Simulation summary

formula & symmetry & case & measured & functional & remark & result \\
\hline
the reaction CHCC* → CCC* + H* on Ni/Si-terminated NiSi(111) & - & - & - & RPBE//rev-vdW-DF2 & not checked against measurements & ΔE_rxn (species adsorbed separately) 0.69 eV \\
isolated Cu adatom on F-terminated Si(100)-(2×1) (one F per dimer atom) & - & any adsorbate–surface reaction included & - & rev-vdW-DF2 & the same calculation in r2SCAN+rVV10 missed its lab check; an atom lies within the surface; it reacts with the surface, and a lower structure may well be missing & E_bind vs. free atom (> 0 if bound) 1.86 eV \\
H2O adsorbed on Ir(211) & - & - & - & detailed balance with unit sticking on optB88-vdW//rev-vdW-DF2 & the same calculation in rev-vdW-DF2 missed its lab check on binding energies & log10 of the thermal desorption rate constant k_des in s⁻¹ at 200 °C 8.0; log10 of the thermal desorption rate constant k_des in s⁻¹ at 300 °C 9.1; log10 of the thermal desorption rate constant k_des in s⁻¹ at 400 °C 9.8 \\
SiI2OCH(CH3)2 on the Si-terminated C49-TiSi2(021) surface (a < c < b) & - & - & - & rev-vdW-DF2 & - & Bader net charge Q_ads -0.24 e; work function change upon adsorption at one adsorbate per 1.36 nm² -0.36 eV; highest harmonic vibrational frequency of the adsorbate 3026 cm^-1 \\
reaction of adsorbed cyclo[C(CHCH2)CHCHCHCH] with adsorbed O to adsorbed cyclo[C(CHCH)CHCHCHCH] and OH on Ru(10-11) & - & - & - & r2SCAN+rVV10//rev-vdW-DF2 & the same calculation in rev-vdW-DF2 missed its lab check & barrier height from the separately adsorbed reactants 1.31 eV \\
H2O adsorbed on Si-terminated tetragonal MoSi2(112) precovered with 7.3 O per nm² & - & 1.24 nm² cell & - & r2SCAN+rVV10//rev-vdW-DF2 & the same calculation in rev-vdW-DF2 missed its lab check on clean surfaces; the surface itself rearranges; the layer rearranges into a lower form than its reference; the layer has a lower arrangement that the search missed; may include a further rebuilding of the surface & adsorption energy ΔE_ads (exothermic negative) -0.86 eV; coverage-induced change in adsorption energy from the clean surface (positive if weaker) -0.30 eV \\
a-Ta2O5 (4.7 OH/nm²) & - & reaction Ru(acac)2(CO)2 → Ru(acac)(CO)2* + acac* (Ru(acac)2(CO)2 = bis(acetylacetonato)dicarbonylruthenium), cell footprint 1.27 nm², gas pressure set to 10 Pa & - & transition-state theory on HSE06-D3(BJ)//r2SCAN+rVV10 & r2SCAN+rVV10 missed its lab check on sticking probabilities; crowded by its periodic images; from a constrained structure, not a true saddle; one patch of a glass that a learned potential made; the slab has a lower form; with estimated vibrations & lg(k/s⁻¹) for the reaction starting from the adsorbed state, 250 °C -3.5 \\
Cu_6 on clean Ta-terminated θ-TaN(0001) & - & lowest-energy non-flat-lying structure & - & DFT-PBEsol & - & minimum Cu-Cu interatomic distance in the cluster 2.33 Å; nearest-neighbour distance to surface Ta 2.47 Å; total Bader charge of the cluster -1.85 e; Σm_Hirshfeld over the cluster atoms (spin only) 0.0 Bohr magnetons; cluster–support adhesion energy, E_adh (gas-phase cluster fixed in the adsorbed geometry as reference, positive for binding) 13.61 eV \\
Hf(NEtMe)4 adsorbed on amorphous Al2O3 with 7.2 F per nm² & - & adsorbed without dissociation, 0.45/nm² & - & r2SCAN+rVV10 & not checked against measurements; one small patch, and a learned potential made the glass; the surface is metastable, as it has a lower form; a bond of the surface opens & adsorbate binding energy E_b (more negative = stronger binding) -2.79 eV \\
clean (110) facet of W & - & MoCl5 adsorbed on a full inhibitor layer of hexanethiol (bound by HexSH → C6H13S* + ½ H2; 6.1 per nm²), lateral cell area: 1.48 nm² & - & transition-state theory on r2SCAN+rVV10 & not checked against measurements; each molecule is taken to wait as the bound ion; the adsorbed precursor is ionized, so this holds only at about one per cell; with estimated vibrations & Arrhenius E_a for molecular desorption at 400 °C 1.26 eV; log10 of the pre-exponential factor for molecular desorption in s⁻¹ at 400 °C 16.8; decadic logarithm of the molecular desorption rate constant in s⁻¹ at 250 °C 4.6; decadic logarithm of the molecular desorption rate constant in s⁻¹ at 400 °C 7.4; decadic logarithm of the molecular desorption rate constant in s⁻¹ at 550 °C 9.1 \\
gas-phase dissociative electron attachment e⁻ + Pd(allyl)(OH) → Pd(allyl)⁻ (rearranged) + OH & - & - & - & ωB97M-V//ωB97X-D3(BJ) & not checked against measurements & E_th (thermochemical, 0 K) 2.43 eV \\
Ga-Zn-O in the amorphous phase (Ga:Zn at. ratio 1:2) & - & Zn atom (bonded to 4 O at 1.94 to 2.16 Å), quenched sample no. 1, free of defects & - & HSE06 on r2SCAN geometries & such values missed their lab check; a learned potential made the glass & ⁶⁷Zn quadrupolar coupling constant C_Q -12.6 MHz \\
4H-CSi & P63mc & tungsten-on-carbon substitution, 4H, neutral W_C(h), relaxed off-center, W_i–V_C-like & - & DFT-PBEsol & from a small supercell, whose images affect the defect strongly & on-site force constant of W along the softest direction 20.3 eV/Å²; on-site IFC of W (intermediate axis) 34.0 eV/Å²; on-site IFC of W (stiffest axis) 39.0 eV/Å² \\
reaction FeO(OH)(g) + e⁻ → FeO⁺(g) + OH⁻(g) + e⁻ & - & - & - & ωB97M-V//ωB97X-D3(BJ) & not checked against measurements; a ground state's spin is unsure & E_th (thermochemical, 0 K) 10.73 eV \\
breaking of the Si-N bond by HF2⁻(aq) in SiN_x modeled as the cluster Si(NHSiH3)2(NH2)-NH2 & - & 3 added explicit waters, c(etchant) = 1 mol/L, along the associative path & - & DLPNO-CCSD(T)/CBS//B3LYP-D4 plus ωB97M-V/SMD solvation & this method missed its lab check & Gibbs free energy of the reactant complex relative to the separated reactants at 25 °C 28.4 kJ/mol; free energy of the Si–F bond-forming transition state TS1 relative to the isolated reactants at 25 °C 40.2 kJ/mol; G(first intermediate, adduct) − G(separated reactants) at 25 °C -20.2 kJ/mol; ΔG(IM2) relative to isolated reactants (adduct, T = 25 °C) -20.9 kJ/mol; Gibbs energy of the Si–N cleavage transition state (TS2) at 25 °C measured from the reactants at infinite separation -9.3 kJ/mol; G(product complex) − G(separated reactants) at 25 °C -53.6 kJ/mol \\
polar orthorhombic Hf0.5Zr0.5O2 (space group 29) with cation-site Y at 12.5% and compensating O vacancies on 3.12% of the O sublattice & - & (001) thin film under 0% biaxial strain, one quasirandom Hf14Zr14Y4O62 supercell & - & r2SCAN+rVV10 & not checked against measurements & lattice constant a 5.255 Å; b-axis lattice constant 5.079 Å; lattice constant c 5.127 Å \\
the aqueous cleavage of the Ti-N bond of Ti(NH2)3-NHTi(NH2)3 (a cluster model of a nitrogen-rich nitride of Ti) by acid hydrolysis with H3O⁺ & - & 3 further explicit waters, etchant at 1 mol/L, hydrolysis & - & r2SCAN-D4/SMD//B3LYP-D4 & this method missed its lab check; includes the metal's uptake of water; the metal may hold too few waters; forms with a further bridge, which can be much lower, were left out & Gibbs free energy of the reactant complex relative to the separated reactants at 25 °C -434.1 kJ/mol; activation free energy ΔG‡ for breaking the Ti-N bond at 25 °C (referenced to infinitely separated reactants) -387.1 kJ/mol; G(product complex) − G(separated reactants) at 25 °C -434.6 kJ/mol \\
AlN(0001), with OH on three in four of the top Al atoms and H2O on the rest & - & surface O atom (bonded to H and Al; accepting an H bond from O, donating an H bond to Cl; 0.1 Å below the adsorbate-free surface's top heavy atom) beside reacted HfCl4 (split into Cl3Hf (on O) and Cl (with no bond to the surface)), coverage 1.00 per nm² & - & r2SCAN ΔSCF on r2SCAN+rVV10 geometries & its lab check passed, but had no case like this; the slab has an unscreened polarization field; the surface is metastable, as it has a lower form; the slab's own field lowers the top's lines by roughly 0.55 eV against the substrate's; other products may be lower & binding energy E_b of the oxygen 1s level with respect to the vacuum level of the surface without adsorbates (calibrated to one measured line) 535.91 eV \\
amorphous In-Ga-Zn oxide (In:Ga:Zn = 5:1:6) & - & O atom (of a hydroxyl; neighbours Zn at 1.99 Å (which has 4 O), In at 2.28 Å (6 O), In at 2.38 Å (4 O); H at 0.975 Å; 0.97 Å from the defect) at interstitial H (charge -1; as a hydroxyl; nearest metals Zn at 2.4 Å, In at 2.6 Å, In at 2.8 Å, In at 2.9 Å and In at 3.1 Å) & - & DFT-r2SCAN & not checked against measurements; a learned potential made the glass; metals trap two of the electrons, and in HSE06 such forms are almost never as stable as charge +1; includes a lasting rearrangement of the glass; without the cell's charged background, about 0.2 eV higher per unit of positive charge; with the core hole its sign may differ & initial-state ΔBE(O 1s) vs. the O mean in the defect-free film 0.85 eV; initial-state O 1s core-level shift (CLS) from the same atom's binding energy in the pristine structure 0.98 eV \\
amorphous indium gallium zinc oxide with an atomic ratio of In:Ga:Zn = 3:2:1 & - & O atom (of a hydroxyl; neighbours Zn at 2.06 Å (which has 5 O), Ga at 2.11 Å (5 O), In at 2.49 Å (6 O); H at 0.970 Å; 0.97 Å from the defect) at interstitial H (charge -1; as a hydroxyl; nearest metals Zn at 2.5 Å, Ga at 2.5 Å, In at 2.7 Å, In at 2.8 Å and Ga at 3.0 Å) & - & HSE06 ΔSCF on r2SCAN geometries & a learned potential made the glass; metals trap two of the electrons, and in HSE06 such forms are almost never as stable as charge +1; without the cell's charged background, about 0.2 eV higher per unit of positive charge & core-electron binding energy shift ΔCEBE of O 1s from the O mean in the defect-free film 0.60 eV \\
bare Cu(111) & - & Cl atom (bonded to Mo, and to Cu of the surface; one of 2 alike) of intact adsorbed MoOCl4, coverage 1.14 per nm² & - & PBEsol ΔSCF on r2SCAN+rVV10 geometries & its lab check passed, but had no case like this; at best metastable, as a reacted form is lower & E_B(Cl 2p3/2) (E_F = 0, calibrated to one experimental line) 198.62 eV \\
an O vacancy in amorphous In-Ga-Zn oxide (In:Ga:Zn = 2:1:2) & - & 161-atom sample no. 2 & - & DD-PBE0 + transition-state theory with r2SCAN prefactors & a learned potential made the glass; not checked against measurements & diffusion activation energy of the defect (charge state +2, 100–400 °C) 1.40 eV; log10 of the diffusion prefactor in cm²/s (charge +2, 100 to 400 °C) -1.3 \\
supported Ag_2 cluster on a single layer of MoS2 & - & non-reacted adsorption configuration & - & r2SCAN+rVV10 & this method missed its lab check & energy of the heaped or upright form less the flat-lying form 0.13 eV \\
Si(NH2)(OH)2-N(SiH3)2 + H3PO4 reaction in water (Si–N bond breaking, silicon nitride cluster model) & - & 3 added explicit waters, c(etchant) = 1 mol/L, along the associative path & - & ωB97M-V/SMD//B3LYP-D4 & this method missed its lab check; the change with temperature is unreliable; probably overstates the barrier, as another protonated group would leave first; ωB97M-V's Si-N barriers are far below those from measured etch rates & overall free-energy barrier ΔG‡ (80 °C, largest climb from the reactants or any earlier minimum) 48.9 kJ/mol; log10 of the Eyring rate constant per bond (s⁻¹) at 80 °C and 1 M etchant 5.6; overall free-energy barrier ΔG‡ (160 °C, largest climb from the reactants or any earlier minimum) 59.3 kJ/mol; log10 of the Eyring rate constant per bond (s⁻¹) at 160 °C and 1 M etchant 5.8 \\
Cl2* → 2 Cl* on the Si-terminated (10-12) surface of NbSi2 & - & - & - & r2SCAN+rVV10//rev-vdW-DF2 & the same calculation in rev-vdW-DF2 missed its lab check; no saddle, as the path falls straight to the products; a reactant or product has no intact minimum & maximum energy along the proposed reaction path, relative to the gas-phase reactant -0.74 eV \\
rhombohedral F3Sc & R-3c & - & F3Sc (Pm-3m): formation enthalpy -1629.2 kJ/mol (298 K) & r2SCAN+rVV10//rev-vdW-DF2 & not checked against measurements; has imaginary modes; counts from a magnetic state of an element, which rev-vdW-DF2 finds nonmagnetic & formation energy per atom -4.29 eV per atom \\
Ba-doped, O-deficient anatase TiO2 (1 Ba_Ti + 1 V_O in 8 f.u.) & - & minimum-energy configuration among those tried, stress σ = 0, SG Cm, ideal anatase axes a ≤ b & - & r2SCAN+rVV10 & not checked against measurements; the anatase cell is probably only metastable; the anatase cell is partly reconstructed; an anion lies between two sites, so this means little; functionals give different space groups; the cell is polar, so this may be a frozen ferroelectric's response; includes local shifts around the defects & ionic polarisation (point-charge model, formal valences) 43.7 μC/cm2 \\
Co–Cs pair (neutral atoms, isolated) & - & lowest potential curve found, separated-atom asymptote set to zero & - & scalar-relativistic LDA & not checked against measurements & E_int at R = 1.3 Å 33.62 eV; E_int at R = 1.4 Å 20.12 eV; E_int at R = 1.5 Å 11.52 eV; E_int at R = 1.6 Å 6.088 eV; E_int at R = 1.8 Å 0.779 eV; E_int at R = 2 Å -0.896 eV \\
polar orthorhombic (Pca21) Hf0.5Zr0.5O2 with Zn on 9.38% of the cation sites and compensating vacancies on 4.69% of the O sites & - & stress-free, one quasi-random Zr15Hf14Zn3O61 cell, single domain, axis 1 the long one and 3 along the polarization as counted from fluorite & - & DFT-HSE06 & not checked against measurements; linear only in small strains & e33 -0.72 C/m²; e31 -0.41 C/m²; e32 -1.06 C/m²; e15 0.12 C/m²; e24 0.64 C/m² \\
gas-phase ion-pair formation e⁻ + Mo(iPrCp)2H2 → Mo(iPrCp)H2⁺ (rearranged) + iPrCp⁻ + e⁻ & - & - & - & B2GP-PLYP-D3(BJ)//ωB97X-D3(BJ) & not checked against measurements & E_th (thermochemical, 0 K) 10.05 eV \\
product complex of the gas-phase reaction Hf(CH3O)3Cp + HOSiH2OSiH2OH → Hf(OSiH2OSiH2OH)(CH3O)3 + CpH & - & singlet; path: direct proton transfer from the second OH; second reactant: a molecular model of a pair of neighbouring silanols; surface modeled: silica & - & PBE0-D3(BJ)//ωB97X-D3(BJ) & not checked against measurements & enthalpy change from the free reactants at 298 K -77.2 kJ/mol \\
gaseous WCl5(OEt) & - & name: pentachloro(ethoxo)tungsten & - & B2GP-PLYP-D3(BJ)//ωB97X-D3(BJ) & not checked against measurements; the ion is at best metastable & ionization energy (adiabatic) 9.60 eV \\